Simulation summary

monoclinic gallium sesquioxide, complex of substitutional beryllium on the gallium site and substitutional zirconium on the gallium site (BeGa–ZrGa), charge +1, spin 1/2, on the Ga site with 4 O at a mean 1.84 Å and the Ga site with 6 O at a mean 2.00 Å, about C1 symmetry, nucleus: Ga with 6 O at 1.91 to 2.11 Å, 2.11 Å from the atom with the most spin
functional: HSE06
remark: the isotropic part lacks core polarization
isotropic hyperfine parameter a(⁶⁹Ga): -45.3 MHz
anisotropic part (A∥ − a_iso)/2 of the ⁶⁹Ga hyperfine interaction: -0.79 MHz

substitutional Rh at the Ta site 0.8 Å below the Si-terminated TaSi₂(101̄2) surface
functional: rev-vdW-DF2
vertical offset of Rh above the highest atoms of the clean substrate: -1.06 angstrom
Rh displacement from the ideal lattice site: 0.28 angstrom
nearest-neighbor Rh–Si distance: 2.39 angstrom
nearest-neighbor Rh–Ta distance: 3.00 angstrom
Bader charge on Rh: -0.83 e
maximum host-atom displacement Δr_max: 0.49 angstrom

β-Si3N4(0001) with 6.0 NH2 and 6.0 NH per nm², C atom (in C5H7O2, which has no bond to the surface; bonded to 3 H and C; one of 2 alike) of reacted acetylacetone (enol) (split into C5H7O2 (with no bond to the surface) and H (on N)), coverage 0.67 per nm²
functional: r2SCAN ΔSCF on r2SCAN+rVV10 geometries
remark: not checked against measurements; other products may be lower
carbon 1s core-level shift relative to C bonded to 3 H and C in acetylacetone vapour, averaged over 2 such atoms: -2.12 eV
initial-state part of the C 1s shift (relative to C bonded to 3 H and C in gaseous Hacac, a mean over 2 such atoms): -1.21 eV
final-state (screening) part of the C 1s shift (relative to C bonded to 3 H and C in gaseous Hacac, a mean over 2 such atoms): -0.91 eV

Ge dangling bond (backed by three O) after Cl addition, near the GeO₂/Ge(001) interface, depth in a-GeO₂ = 3.6 Å, relative to interface 2
functional: r²SCAN
remark: one site in one model; a nearby site is lower; a lower state of another sort isn't counted; the site was built around H, so may be tight; a lower structure may be missing; not checked against measurements
energy of passivation with Cl₂ molecules as the source or sink of atoms (E_F midway between the Ge VBM and CBM, negative if exothermic): -2.18 eV
passivation energy with HCl, releasing 1/2 H₂ (negative if exothermic, Fermi level at Ge midgap): -1.22 eV

Cu₃Al (Pmmn, orthorhombic), freestanding nanowire (growth direction [001], diameter 0.74 nm), a shorter than b, 16 atoms per repeat, as Al₄Cu₁₂
functional: RPBE on rescaled r2SCAN geometries
g(E_F), electronic density of states per atom at the Fermi level: 0.401 states/(eV atom)

low-cristobalite SiO₂(101) (single-silanol coverage: 4.9 nm⁻²), band of the O-H stretch of weakly hydrogen-bonded OH bonded to Si (the higher in wavenumber of 2 such; 3 modes per cell) at the reacting site before the step O-H* + HfBr4 → O-HfBr3* + HBr, cell covering 1.6 square nanometres
functional: PBEsol
remark: not checked against measurements
IR intensity per cell with the field normal to the surface: 4.5 km/mol

alpha-gallium mononitride, complex of substitutional iron on the gallium site and beryllium in an interstitial position (Fe_{Ga}–Beᵢ), charge +1, spin 2, about Cs symmetry, nucleus: Ga with 4 N at 1.88 to 2.02 Å and 1 Be at 2.27 Å, 3.6 Å from the atom with the most spin, mean of 2 alike
functional: HSE06
remark: the isotropic part lacks core polarization
isotropic hyperfine parameter a(⁶⁹Ga): 6.75 MHz
anisotropic part (A∥ − a_iso)/2 of the ⁶⁹Ga hyperfine interaction: 0.65 MHz

Ge(100)-p(2×2) (clean, buckled dimers), Si atom (bonded to O and 3 C) of intact adsorbed SiMe3(OMe), surface coverage 0.78 nm⁻²
functional: HSE06 ΔSCF on r2SCAN+rVV10 geometries
remark: not checked against measurements
core-level Si 2p3/2 binding-energy shift (relative to Si bonded to O and 3 C in gaseous SiMe3(OMe)): 0.19 eV

HCO adsorbate on Ru(101̄5) predosed with 1.2 dmpd per square nanometre, 1.69 nm² cell, dmpd: 2,4-dimethylpentadienyl
functional: RPBE//rev-vdW-DF2
remark: the same calculation in rev-vdW-DF2 missed its lab check on clean surfaces; the clean surface's cell may differ in width
change in adsorbate binding energy from the clean surface (positive = weakened, negative = strengthened): -0.03 eV

amorphous Al₂O₃ on cubic bixbyite In₂O₃(001), Al atom (bonded to 4 O at 1.72 to 1.90 Å and 1 Cl at 2.43 Å; bonded to the added Cl; 0.8 Å into the amorphous Al2O3 from the interface) at an O vacancy with added Cl (charge +1; 2.1 Å into the amorphous Al2O3 from the interface) in a stack
functional: HSE06
remark: one small model of the interface; includes a wider rearrangement of the stack
IAO atomic charge of aluminum in the electronic ground state: 1.23 e

a-InGaZnO₄ at a low density of 4.75 g/cm³, O atom (of a hydroxyl; neighbours Ga at 2.05 Å (which has 5 O), Zn at 2.15 Å (4 O), In at 2.33 Å (5 O); H at 0.972 Å; 0.97 Å from the defect) at interstitial H (charge +1; as a hydroxyl; nearest metals Ga at 2.4 Å, Zn at 2.6 Å, In at 2.7 Å, Ga at 3.2 Å and Zn at 3.3 Å)
functional: HSE06 ΔSCF on r2SCAN geometries
remark: a learned potential made the glass; includes a lasting rearrangement of the glass; without the cell's charged background, about 0.2 eV higher per unit of positive charge
O 1s core-level binding energy shift relative to the O average in the defect-free film: 1.52 eV

bilayer of GaSe-type GaInSe2 (Se-Ga-In-Se from the bottom) sliding from AbbA BaaB to AbbA CbbC stacking, stacking sequence read from the bottom up, capital letters denote anions
functional: HSE06-D3(BJ) on r2SCAN+rVV10 geometries
remark: not checked against measurements
change in the potential step ΔV = V(vacuum above) − V(vacuum below): -6.7 mV
switchable 2D polarization (half the absolute change in out-of-plane dipole moment per unit area): 0.030 pC/m

bare anatase TiO₂(101) surface, reaction Ti* + NbCl5(g) → [1 Nb in Ti's place, with 1 Cl adsorbed]* + TiCl4(g) at a top Ti atom (originally bonded to 5 O), simulation cell with a 1.55 nm² cross-section parallel to the surface
functional: HSE06-D3(BJ)//r2SCAN+rVV10
remark: not checked against measurements
conversion reaction energy: -0.96 eV

P adsorbed on Pd(100), 1.6 × 10¹⁴ P atoms/cm², lowest-energy position
functional: rev-vdW-DF2
remark: this method missed its lab check on pure metals
adsorption energy of P relative to gas-phase PH₃ − 3/2 H₂ (negative = exothermic): -2.95 eV

hydroxylated monoclinic HfO2(-111), with 2.3 terminal OH, 2.3 bridging OH and 2.3 H2O per nm², C atom (bonded to 2 O and C) of intact adsorbed acetic acid, coverage 0.76 per nm²
functional: r2SCAN+rVV10
remark: at best metastable, as a reacted form is lower
shortest C–O bond length: 1.25 angstrom
length of the longest carbon–oxygen bond: 1.28 angstrom
r(C-C): 1.49 angstrom
height h above the top non-H atom of the adsorbate-free slab: 1.2 angstrom

charge-compensated Pr-doped tetragonal Hf₀.₅Zr₀.₅O₂ (P42/nmc) with Pr on 6.25% of cation sites and vacancies on 1.56% of O sites, stress-free, Hf₁₅Zr₁₅Pr₂O₆₃ SQS supercell, one configuration
functional: r2SCAN+rVV10
remark: this method missed its lab check; the tetragonal cell is distorted, and is tetragonal only on average
total energy difference with respect to the polar Pca2_1 polymorph: 18.9 meV per formula unit

F on O's site in amorphous In-Ga-Zn oxide (In:Ga:Zn = 3:1:2), at an O site originally bonded to Zn at 1.96 Å, Zn at 2.05 Å, In at 2.11 Å, In at 2.31 Å
functional: HSE06
remark: a learned potential made the glass; not checked against measurements; one site in one model
Fermi level, counted upwards from the conduction band minimum, at which the ion takes two electrons and parts into a neutral O vacancy and a distant ion (charge +1): 0.97 eV

zinc-blende gallium monoarsenide (F4̄3m, cubic), complex of substitutional tin on the gallium site and a vacant gallium site (SnGa–VGa), μ_tot(q = -1) = 1 μB, μ_tot(q = -2) = 0 μB
functional: HSE06
remark: such energies were too low in their lab check
classical (Franck-Condon) emission energy for radiative electron capture at charge -1: 0.62 eV
vertical photoionization energy for hole emission from charge state -1: 0.72 eV

HCOOH* to HCO* + OH* conversion on an acac-precovered Rh(111) surface (1.9 acac per nm²), 1.57 nm² cell, acac: acetylacetonate
functional: optB88-vdW//rev-vdW-DF2
remark: the same calculation in rev-vdW-DF2 missed its lab check on clean surfaces' barriers; any barrier to entering the layer is left out
E_TS relative to the gas-phase reactant: -0.52 eV

borosilicate glass with an atomic ratio B:Si = 4:15 (modeled as Si₃₀B₈O₇₂), reaction Si-O + HCl → Si-Cl + H-O of one molecule with one Si-O bond, state: before adding the molecule, site: one bond picked for low E_TS, r = 1.62 Å, attacked Si coordination: 4 O, leaving O coordination: 2 Si at 127° to the bond
functional: r2SCAN+rVV10
remark: the glass is a bond-switching model
net atomic charge on the attacked Si (Bader): 3.26 e
net Bader charge on the departing O: -1.62 e

Si vacancy near the Si₄O₅N₂/Si(001) interface, distance to interface 1: 3.4 Å, within Si, site coordination: 4 Si, Fermi level: Si VBM, reference phase: Si
functional: r²SCAN
remark: one site in one model; a nearby site is lower; a lower state of another sort isn't counted; a broken-symmetry spin state; not checked against measurements
formation energy (q = 0): 4.13 eV

amorphous In-Ga-Zn-O (In:Ga:Zn = 3:2:1), O atom (bonded to 1 Ga and 2 Zn; 3.74 Å from the defect) at an O vacancy holding one H (charge +1; as H on metal; the missing O was bonded to 2 In and 1 Ga; nearest metals In at 1.9 Å, In at 2.1 Å, Ga at 2.7 Å, Ga at 3.1 Å and Ga at 3.4 Å)
functional: r²SCAN
remark: such values missed their lab check; a learned potential made the glass
¹⁷O C_Q: 5.52 MHz
electric-field-gradient (EFG) asymmetry η: 0.57

the Σ3 (111)[1-10] symmetric tilt grain boundary in fluorite NiSi2, pulled along its normal at 0 K with the lateral lattice held, 30-site bicrystal 3.8 Å across at its narrowest with boundaries 16 Å apart, 450 eV cutoff, strain counted from the clean bicrystal's length, tension positive
functional: r²SCAN
remark: not fully relaxed
normal stress at 9.75% elongation: 7.2 GPa
normal stress at 10.5% elongation: 10.0 GPa
normal stress at 12% elongation: 8.1 GPa

molybdenum (Im3̄m, cubic), I–vacancy complex, iodine with 14 Mo in its first coordination shell
functional: r2SCAN+rVV10 on rescaled r2SCAN geometries
remark: not checked against measurements; the small cell strains the interstitial, raising its energy
binding energy E_b between the vacancy and the I interstitial (zero-point vibrations omitted, positive if binding is favourable): 10.84 eV
trapping energy of interstitial iodine at the vacancy (positive if trapping is favourable, including r2SCAN zero-point energy): 10.86 eV